Computed values

With r2SCAN+rVV10, we obtain for the band of the in-plane vibration of H bonded to three Mo (mixed with the up-and-down vibration of H bonded to three Mo; the higher in wavenumber of 2 such; one mode per cell) at the reacting site before the step C5H5* + H* → CpH (earlier: CpH dissociates at a bond to H) on bare Mo(110) surface (in-plane cell area of 1.1 nm²) (remark: such values missed their lab check in r2SCAN+rVV10) a harmonic wavenumber of 847 1/cm and a vibrational wavenumber in the harmonic approximation with hydrogen exchanged for deuterium of 599 1/cm.

With DFT (PBEsol), we obtain for the band of the Si-H stretch of SiH bonded to three Si (the higher in wavenumber of 2 such; one mode per cell) at the reacting site after the step SiH3CH3(g) → SiH3* + CH3* (at two bonded surface atoms (bare Si and bare Si)) on otherwise H-terminated Si(110) (in-plane cell area of 1.3 nm²) (remark: the product may have lower forms) a harmonic wavenumber of 2101 1/cm.

With r2SCAN+rVV10, we obtain for the band of the antisymmetric C-H stretch of CH3 bonded to Si (the higher in wavenumber of 2 such; 2 modes per cell) at the reacting site after the step SiMe3(NMe2) → SiMe3* + NMe2* on bare Al(111) surface (in-plane cell area of 1.1 nm²) (remark: such values missed their lab check in r2SCAN+rVV10; the product may have lower forms) an intensity-weighted average harmonic wavenumber of 3124 1/cm, an anharmonic frequency (Morse estimate) of 2997 1/cm and a vibrational wavenumber in the harmonic approximation with hydrogen exchanged for deuterium of 2308 1/cm.

Calculations on the band of the C-C stretch of CH bonded to two C and Hf (mixed with the bend of CH bonded to two C and Hf; the 2nd highest in wavenumber of 3 such; 6 modes per cell) at the reacting site after the step O-H* + Hf(MeCp)2Me(OMe) → O-Hf(MeCp)2Me* + MeOH on low-cristobalite SiO2(101) (single-silanol coverage: 4.9 nm⁻²) (in-plane cell area of 1.6 nm²) with DFT (PBEsol) (remark: such values missed their lab check in r2SCAN+rVV10; the product may have lower forms) yield an intensity-weighted average harmonic wavenumber of 1389 1/cm.